According to r²SCAN, the substitutional-interstitial Ni-C pair (Ni on the Mo site) in Mo (space group Im-3m) (separated by 3.59 Å, 2 host atoms adjacent to both, 6 Mo around C, 108-site supercell) has a change in relaxation volume upon pair formation of 0.1 Å³, a maximum host-atom displacement of 0.39 Å, a Bader charge on Ni of -0.42 e, a nearest Ni–Mo separation of 2.67 Å, an off-center displacement of Ni of 0.10 Å and a Bader charge on C of -1.50 e.
At the r2SCAN (VASP) level, Li_i at the (0001) single Shockley SF (3,1) in SiC (space group P63mc) (4H polytype, Zhdanov notation read towards the Si face, charge state +1) (remark: not checked against measurements; uncertain by about 0.005 eV from the potential step across the fault) shows a segregation energy at the lowest site near the fault centre, negative if bound, from the lower-energy side of the polar fault of 0.015 eV.
According to LAK on r2SCAN geometries, an In atom (bonded to 5 O; 2.82 Å from the defect) at an O vacancy (charge +2; the missing O was bonded to 1 In and 2 Ga; nearest metals Ga at 2.1 Å, Ga at 2.2 Å, In at 2.8 Å, In at 3.4 Å and In at 3.5 Å) in a-InGaZnO (In:Ga:Zn = 3:1:1) (remark: such values missed their lab check, which had only other elements; a learned potential made the glass) has a ¹¹⁵In NMR quadrupolar coupling parameter C_Q of 283 MHz.
According to r2SCAN-D4/SMD//B3LYP-D4 with no outer waters, the aqueous conversion of [Bi(C2O4)2(H2O)3]⁻ (distorted pentagonal bipyramidal, singlet, ligand bound by 4 carboxyl O) to [Bi(C2O4)2(H2O)2]⁻ (pentagonal pyramidal, singlet, ligand bound by 4 carboxyl O) (balanced by liquid water; ligand, in any protonation state: oxalate) (remark: not checked against measurements) has a standard Gibbs energy change at 25 °C of -5.1 kJ/mol.
At the rev-vdW-DF2 level, N2O* → N2* + O* on Ir(111) precovered with 9.7 O/nm² (slab cell with a surface area of 1.03 nm²) (remark: not checked against measurements; the search may have missed a lower arrangement of the layer) shows a ΔE_rxn (species adsorbed separately) of -1.01 eV.
At the r²SCAN level, flat-constrained layered hexagonal GaN with 4.17% P substitution on the anion sublattice (Ga48P2N46 supercell, zero stress) (remark: not checked against measurements) shows a lattice constant a of 3.320 Å and a c-axis lattice parameter of 4.874 Å.
At the r2SCAN ΔSCF level, a Zn atom (neighbours O at 1.95, 1.95 and 2.04 Å; H at 1.59 Å; nearest metal Zn at 2.98 Å; 1.59 Å from the defect) at interstitial H (charge -1; as H on metal; nearest metals Zn at 1.6 Å, Ga at 2.1 Å, Ga at 2.4 Å, Zn at 3.0 Å and Zn at 3.1 Å) in amorphous Ga-Zn-O with Ga:Zn = 1:1 (remark: not checked against measurements; a learned potential made the glass; usually not the lowest form at this charge; without the cell's charged background, about 0.2 eV higher per unit of positive charge) shows a Zn 2p core-level binding energy shift relative to the Zn average in the defect-free film of -0.40 eV.
At the r²SCAN level, an O atom (bonded to 1 Ga and 3 Zn; 2.81 Å from the defect) at an O vacancy holding one H (charge -1; as H on metal; the missing O was bonded to 1 Ga and 3 Zn; nearest metals Ga at 1.7 Å, Zn at 1.8 Å, Zn at 2.3 Å, Zn at 2.6 Å and Zn at 3.1 Å) in amorphous Ga-Zn-O with Ga:Zn = 1:5 (remark: not checked against measurements; a learned potential made the glass; it may ionize in a larger cell; metals trap two of the electrons, and in HSE06 such forms are almost never as stable as charge +1; without the cell's charged background, about 0.2 eV higher per unit of positive charge; with the core hole its sign may differ) shows an initial-state O 1s core-level shift (CLS) from the mean O binding energy in the defect-free film of 0.44 eV and an O 1s BE shift (initial state only, same atom, defective minus pristine) of -0.20 eV.
At the rev-vdW-DF2//r2SCAN+rVV10 level, the etch step *Ga + *NH2 + HBr(g) → *Ga-Br + NH3(g) (HBr turning NH2 into NH3) on GaN(0001) with every outermost Ga singly capped (NH2:NH3 = 3:1) (1.05 nm² slab cell) (remark: not checked against measurements; a higher saddle may lie on the way; the polar slab has an unscreened field; the saddle covers only a later part of the step; the saddle may be that of another motion) shows a barrier height measured from the initial state of the reaction path of 1.07 eV and a relative energy of the transition state, with the separated reactants as zero of 0.13 eV.
At the r²SCAN level, a vacancy–H defect pair (V_O–H_i) in tetragonal SnO (defect charge of +1) (remark: such values missed their lab check, which had only other elements; the H fills the vacancy) shows an initial-state Sn 3d core-level binding-energy shift relative to the perfect crystal, averaged over 4 atoms 2.3 Å from the defect center of 0.33 eV and an initial-state Sn 3d core-level binding-energy shift relative to the perfect crystal, averaged over 3 atoms 4.3 Å from the defect center of 0.10 eV.
According to HISS, an O vacancy with 2 La substituting for 2 neighboring Hf near the a-HfO2/a-SiO2 interface (within non-crystalline HfO2, 2.7 Å from interface no. 1) (remark: one site in one model; shallow levels aren't counted; includes a wider rearrangement of the stack) has a stable charge state at the VBM of amorphous HfO2 of 2 e and an equilibrium charge state at E_F = E_C in a-HfO2 of -2 e.
According to RPBE on rescaled PBEsol geometries, a suspended (0001)-oriented film, 0.79 nm in thickness, of Co (space group P63/mmc) (thickness: 4 atomic layers, top-side adsorbate: ordered N at 9.6 atoms/nm², temperature: 300 K, transport direction: [1-100]) (remark: not checked against measurements; a lower magnetic state may have been missed) has a width-normalized ballistic conductance at ΔE_F = -0.2 eV of 10.3 G₀/nm, a width-normalized ballistic conductance at ΔE_F = -0.1 eV of 10.1 G₀/nm, a width-normalized ballistic conductance at ΔE_F = +0.1 eV of 10.5 G₀/nm and a width-normalized ballistic conductance at ΔE_F = +0.2 eV of 10.5 G₀/nm.
At the r²SCAN level, an interstitial Cl atom (Cl_i) in HfC (space group Fm-3m) (Cl on the C site with the host atom pushed off it, p(Cl2) = 1 bar, assuming no compound formation) (remark: not checked against measurements) shows a log₁₀ c_eq (dissolved Cl atoms per host atom, T = 100 °C) of -60.8, a log₁₀ c_eq (dissolved Cl atoms per host atom, T = 400 °C) of -35.3 and a log₁₀ c_eq (dissolved Cl atoms per host atom, T = 800 °C) of -23.5.
At the transition-state theory with Eckart tunneling on PW6B95-D3(BJ)//ωB97X-D3(BJ) level, the gas-phase oxidative addition Ru(CH2CHCH2)2 + H2O → RuH(CH2CHCH2)2(OH) (remark: the same calculation in ωB97M-V missed its lab check on rates; may be far slower at low pressure) shows a log10 of the high-pressure-limit rate constant (cm³ molecule⁻¹ s⁻¹) at 100 °C of -19.5, a log10 of the high-pressure-limit rate constant (cm³ molecule⁻¹ s⁻¹) at 200 °C of -18.3, a log10 of the high-pressure-limit rate constant (cm³ molecule⁻¹ s⁻¹) at 300 °C of -17.5 and a log10 of the high-pressure-limit rate constant (cm³ molecule⁻¹ s⁻¹) at 400 °C of -16.9.
At the RPBE//r2SCAN+rVV10 level, the reaction F(g) → F(surface) on initially bare Au(111), after adsorbing 20.6 F per nm² (0.87 nm² cell) (remark: r2SCAN+rVV10 missed its lab check; a rebuilt layer, which a real surface needn't reach) shows a mean differential reaction energy over the range from zero to this coverage of -2.30 eV.
At the PBEsol ΔSCF on r2SCAN+rVV10 geometries level, a Cl atom (in C2H6ClSi; bonded to Si) of reacted SiMe2Cl2 (split into C2H6ClSi (on O) and Cl (on Al)) on clean (0001) face of Al2O3 in the alpha phase (adsorbed at a surface density of 0.73 × 10¹⁴ per cm²) (remark: not checked against measurements; other products may be lower) shows a core-level Cl 2p3/2 binding-energy shift (relative to Cl bonded to Si in gaseous SiMe2Cl2) of -1.51 eV.
At the rev-vdW-DF2 level, the reaction SiH3SiH2* → SiH3* + SiH2* on Si-terminated Mo3Si(110) precovered with 4.4 Cl per nm² (1.35 nm² cell) shows a breaking Si–Si bond length in the transition state of 3.29 Å, an absolute value of the transition-state imaginary frequency, frozen slab of 85 cm^-1, a Bader charge on the adsorbate in the transition state (net) of -0.26 e and a ZPVE correction to the forward barrier height of -0.01 eV.
At the r²SCAN level, GeTe (space group R3m) (polar rhombohedral structure, in hydrostatic tension) shows a volumetric strain at 5% mean normal strain of 14.9 % and a volumetric strain at 6% mean normal strain of 17.5 %.
According to binary-encounter-Bethe (BEB) theory on G0W0 levels//ωB97X-D3(BJ), gaseous InCl3(py) (name: trichloro(pyridine)indium) (remark: this method missed its lab check) has a total electron-impact ionization cross section at the peak of 26.8 Å².
According to r2SCAN+rVV10//rev-vdW-DF2, NH2NH adsorbed on the Rh(100) surface (remark: the same calculation in rev-vdW-DF2 missed its lab check) has an E_form using NH3 gas and H2 gas as references of 0.30 eV.
According to HSE06, O-site C (C_O) in monoclinic ZrO2 (space group P21/c) (O site with Zr coordination number 3 and average bond distance 2.09 Å, supercell moment 1 μB for charge +3, 2 μB for charge +2) (remark: it has rearranged away from the named sites; one charge is never the lowest (negative U); the spin is unsure) has a ΔQ in the one-dimensional configuration coordinate diagram (+3/+2) of 5.92 amu^½ Å and a max. atomic displacement, +3/+2 of 1.03 Å.
At the r2SCAN on HSE06 geometries level, a Hf–vacancy defect pair (Hf_In–V_In) in bixbyite In2O3 (space group Ia-3) (charge -1, spin 1/2, on the In site with 6 O at a mean 2.18 Å and the In site with 6 O at a mean 2.19 Å, about C1 symmetry, nucleus: In with 6 O at 2.06 to 2.30 Å, 2.3 Å from the atom with the most spin) (remark: this charge is never the stable one; the isotropic part lacks core polarization) shows a Fermi contact hyperfine parameter a of ¹¹⁵In of -161 MHz and a ¹¹⁵In anisotropic HF coupling A_aniso (A∥ = A_iso + 2A_aniso) of -2.43 MHz.
According to r²SCAN, an Al atom inserted into amorphous Ti47N33O20 (initially placed in the largest voids and relaxed, averaged over sites) (remark: not checked against measurements; a learned potential made the glass) has a solution energy relative to bulk Al of 0.08 eV.
According to RPBE//rev-vdW-DF2, the reaction Al(N(CH3)2)(dmap)* → Al(dmap)* + N(CH3)2* on Al/Cu-terminated θ-CuAl2(101) (dmap: 1-dimethylamino-2-propoxide) has an E_a from the adsorbed reactant of 0.57 eV.
At the HISS level, a Si–vacancy defect pair (Si_Hf–V_O) in monoclinic HfO2 (space group P21/c) (O site type: 3 × Hf at mean 2.08 Å, spin polarization 0 μB at q = -2 and 1 μB at q = -3, metastable minimum used for q = -2) (remark: it has rearranged away from the named sites; one charge is never the lowest (negative U); this method missed its lab check) shows a (-2/-3) defect level above the top of the valence band of 5.61 eV and a (-2/-3) defect level below the bottom of the conduction band of 0.97 eV.
According to PW6B95-D3(BJ)//ωB97X-D3(BJ), gaseous Mo(CH3CH2O)Cl3 (remark: the singlet is spin-contaminated, so the true gap may be twice this) has a spin-state splitting (singlet minus triplet) of 31.7 kJ/mol.
At the rev-vdW-DF2//r2SCAN+rVV10 level, the reaction Al* + 3 F* + 3 CH3COOH(g) → Al(CH3COO)3(g) + 3 HF(g) at the added Al atom (originally bonded to 5 F) on α-AlF3(01-12) with one extra AlF3 formula unit (1.92 nm² slab cell) (remark: r2SCAN+rVV10 missed its lab check on which materials etch) shows an energy change of the overall reaction per etched atom of 2.62 eV.
At the r2SCAN+rVV10 level, a single Hf adatom at a close-packed step of Al(100) (remark: this method missed its lab check on metal adatoms; the adatom is metastable, as it's lower once it enters or rearranges the surface) shows an E_ad at the lower side of the step edge (isolated-atom reference, negative = stable) of -5.254 eV.
According to LAK on r2SCAN geometries, a metal with a share of the trapped electrons at an O vacancy holding one H (charge -1; with two electrons trapped on metals) in a-InGaZnO (In:Ga:Zn = 4:1:1) (remark: such values missed their lab check, which had only other elements; a learned potential made the glass; most sites may ionize in a larger cell; some sites aren't minima in HSE06; some sites include a lasting rearrangement of the glass; most sites are probably less stable than at charge +1) has an average of abs(C_Q) for indium-115 over the 4 sites where it is bound to 4 O and 1 H of 195 MHz and a ¹¹⁵In NMR quadrupolar coupling magnitude abs(C_Q), averaged over the 4 sites with 5 In–O bonds each of 206 MHz.
According to HSE06, a N–N defect pair (N_O–N_O) in InGaZnO4 (space group P2/m) (Ga and Zn ordered in rows, charge -1, spin 1/2, on the O site with 2 Ga and 2 Zn at a mean 2.03 Å and the O site with 2 Ga and 2 Zn at a mean 2.03 Å, about C1 symmetry, nucleus: In with 6 O at 2.15 to 2.22 Å, 3.23 Å from the atom with the most spin) has a ¹¹⁵In nuclear quadrupole coupling constant of 153 MHz, a η_EFG of 0.78, an atomic spin population (Voronoi partitioning) of -0.001 electrons, a PAW-sphere s spin population of the atom of -0.001 electrons and an integrated p spin density inside the atomic PAW sphere of -0.001 electrons.
At the r2SCAN on r2SCAN+rVV10 geometries level, the reaction Ge-Se + NH3 → Ge-NH2 + H-Se of one molecule with one Ge-Se bond in a-GeSe (single typical site: bond length 2.4 Å, Ge under attack with 4 Se neighbors, departing Se with 2 Ge neighbors and a bond angle of 98°) (remark: barely checked against measurements; a learned potential made the glass; probably about 0.2 eV too low, to judge by coupled cluster on molecules; a higher saddle may lie on the way) shows a transition-state energy relative to the gas-phase molecule and pristine glass of 1.88 eV.
According to r²SCAN, an O atom (bonded to 2 In and 1 Ga; 3.53 Å from the defect) at an O vacancy holding one H (charge -1; as H on metal; the missing O was bonded to 4 In; nearest metals In at 1.8 Å, In at 1.9 Å, In at 2.1 Å, In at 2.8 Å and Ga at 3.7 Å) in a-InGaZnO (In:Ga:Zn = 5:1:3) (remark: not checked against measurements; a learned potential made the glass; it may ionize in a larger cell; metals trap two of the electrons, and in HSE06 such forms are almost never as stable as charge +1; without the cell's charged background, about 0.2 eV higher per unit of positive charge; with the core hole its sign may differ) has an initial-state O 1s core-level shift (CLS) from the mean O binding energy in the defect-free film of -0.10 eV and an O 1s BE shift (initial state only, same atom, defective minus pristine) of -0.22 eV.